Task: estimate the B3LYP-D4/C-PCM with no outer waters result for the aqueous species [Ru(NH₃)₄(H₂O)₂]^4+ (octahedral, spin multiplicity 3).
Answer: minimum Ru–N(H3) bond distance 2.063 Å, longest Ru–N(ammonia) bond length 2.092 Å and ruthenium–water bond length 2.009 Å